gas-phase protolysis Mo(N(CH3)2)4 + CH3OH → Mo(N(CH3)2)3(CH3O) + HN(CH3)2 | PBE0-D3(BJ)//ωB97X-D3(BJ) (remark: the same calculation in ωB97M-V missed its lab check on transition metals' reaction enthalpies) | molar reaction enthalpy ΔrH at T = 298 K: -12.5 kJ/mol
(101) surface of α-cristobalite SiO2 with a single-silanol density of 4.9 nm⁻², etch step (*O)3Si(NH2) + HCl(g) → (*O)2SiCl(NH2) + *OH (HCl breaking the Si-O back bond), 1.63 nm² surface cell | transition-state theory on HSE06-D3(BJ)//r2SCAN+rVV10 with a ωB97M-V cluster correction (remark: r2SCAN+rVV10 missed its lab check on barriers) | log₁₀ of the barrier-crossing rate (s⁻¹ per free site) from the gas phase at 25 °C and 1 Torr: -19.2 | log₁₀ of the barrier-crossing rate (s⁻¹ per free site) from the gas phase at 250 °C and 1 Torr: -10.1 | log₁₀ of the barrier-crossing rate (s⁻¹ per free site) from the gas phase at 600 °C and 1 Torr: -5.2 | log10 of the elementary-step rate constant in s⁻¹ from the adsorbed state at T = 25 °C: -15.7 | log10 of the elementary-step rate constant in s⁻¹ from the adsorbed state at T = 250 °C: -4.1 | log10 of the elementary-step rate constant in s⁻¹ from the adsorbed state at T = 600 °C: 2.0
amorphous phase of InGaZnO4 (270 K/ps quench), O atom (bonded to 3 In and 1 Ga; 3.61 Å from the defect) at an O vacancy (charge 0; the missing O was bonded to 1 In, 1 Ga and 2 Zn; nearest metals Ga at 1.5 Å, In at 1.9 Å, Zn at 2.2 Å, Zn at 2.5 Å and In at 3.5 Å) | r2SCAN (remark: not checked against measurements; a learned potential made the glass; with the core hole its sign may differ) | O 1s XPS binding energy shift (initial-state approximation) referenced to the mean of all O sites in the defect-free film: 0.15 eV | defect-induced initial-state shift in the O 1s binding energy of the same atom: -0.06 eV
monoclinic As2Se3 (P21/c), Si on Se's site, on the 4e site with 2 As neighbours at a mean 2.43 Å | r2SCAN+rVV10 with HSE06 band edges (remark: a charge may not be stable) | E(+2/+1) - E_VBM: 0.72 eV | E_CBM - E(+2/+1): 1.28 eV | E(+1/0) - E_VBM: 0.78 eV | E_CBM - E(+1/0): 1.22 eV | E(0/-1) - E_VBM: 1.11 eV | E_CBM - E(0/-1): 0.89 eV
4-atom Ir cluster on the Cu(100) surface, most stable three-dimensional or standing geometry | r2SCAN+rVV10 | closest Ir···Ir contact within the cluster: 2.41 Å | nearest-neighbor distance to a surface Cu atom: 2.44 Å | Q_Bader of the cluster: -0.83 e | sum of the Hirshfeld spin moments of the cluster atoms: 2.7 μ_B | cluster adhesion energy referenced to the unrelaxed gas-phase cluster in its supported shape (positive means bound): 10.54 eV
amorphous HfO2 with 6.7×10¹⁴ OH/cm², reaction AlMe2(OiPr) → AlMe(OiPr)* + Me* (AlMe2(OiPr) = isopropoxodimethylaluminium), 1.19 nm² supercell | rev-vdW-DF2//r2SCAN+rVV10 (remark: r2SCAN+rVV10 missed its lab check on barriers; one patch of a glass that a learned potential made) | saddle-point energy relative to the isolated reactants: -1.45 eV
thiophene adsorbed on hydroxylated α-Al2O3(0001), with 15.3 bridging OH per nm², adsorbed without dissociation, 0.73/nm² | r2SCAN+rVV10 | shortest nonbonded C···H distance between adsorbate C and surface H: 2.39 Å
NO adsorbed on Si-terminated TiSi2(111) (Strukturbericht C54) | RPBE//rev-vdW-DF2 (remark: the same calculation in rev-vdW-DF2 missed its lab check) | Ead (negative = bound): -1.69 eV | formation energy referenced to gas-phase NH3, H2O and H2: 2.41 eV
the reaction H2O* + O* → 2 OH* on Al/Ni-terminated NiAl(110) | optB88-vdW//rev-vdW-DF2 (remark: the same calculation in rev-vdW-DF2 missed its lab check) | activation barrier from reactants adsorbed at infinite separation: 0.27 eV
hydroxylated monoclinic ZrO2(-111) with 4.5 bridging OH nm⁻², (dimethylamino)trimethylsilane adsorbed, surface cell area 1.33 nm², p = 10 Pa | transition-state theory on optB88-vdW//r2SCAN+rVV10 (remark: not checked against measurements; includes a rearrangement of the surface) | log10 of the equilibrium fractional coverage of the molecular (non-dissociated) precursor state at 250 °C, ignoring its reactions: -4.8
SiHF2(ads) → SiHF(ads) + F(ads) on the Mo(110) surface | harmonic transition-state theory on optB88-vdW//rev-vdW-DF2 (remark: the same calculation in rev-vdW-DF2 missed its lab check on barriers) | lg(k_fwd/s⁻¹) at 200 °C: 7.7 | lg(k_fwd/s⁻¹) at 300 °C: 8.6 | lg(k_fwd/s⁻¹) at 400 °C: 9.2 | 300 °C reverse rate constant per site at unit coverages, log10(k/s⁻¹): 7.0
the gas-phase reaction VH4 + NH3 → VH3(NH2) + H2 | transition-state theory on r2SCAN-D4//PBE0-D3(BJ) (remark: not checked against measurements; the reactants first form a complex; the barrier from the reactants' complex may be much higher; at the collision or kT/h limit) | log10(k′/s⁻¹), with k′ the pseudo-first-order rate constant at 100 Pa co-reactant and 300 °C: 7.0 | log10(k′/s⁻¹), with k′ the pseudo-first-order rate constant at 100 Pa co-reactant and 400 °C: 6.9
gas-phase dissociation Fe(CO)4(NCMe)⁺ → Fe(CO)4 + MeCN⁺, NCMe: acetonitrile | ωB97M-V//ωB97X-D3(BJ) (remark: not checked against measurements; the double hybrid and the other functionals disagree; far from the other functionals; a ground state's spin is unsure) | dissociation energy at 0 K: 6.55 eV
rock-salt MgO with 4 Be for Mg in 16 formula units, one quasi-random cell, (111) film at -1% biaxial strain, space group P1 | PBEsol (remark: not checked against measurements; for one orientation of the dopants) | ΔE_strain relative to the unstrained structure: 3.6 meV per formula unit | ⟨σ∥⟩ (tension positive): -3.2 GPa
Si(111), with one H on each top Si atom, then modified (added H: 1.7 per nm²), recoil ejection of SiH from the surface, SiH group with 3 Si–Si bonds to the solid and its Si at 1.50 Å below the outermost atom, launched as a whole with 9.896 eV along the outward normal, 1.15 nm² surface cell, T = 0 K, single trajectory | r2SCAN molecular dynamics | F_restoring on SiH at t = 97.69 fs: 0.36 eV/Å
one Se atom on free-standing monolayer h-BN with a single N vacancy, the relaxed defect's two sides differ, and one is called the upper, where it lands from below | RPBE-D3(0) on r2SCAN+rVV10 geometries | total spin magnetic moment: 1 μ_B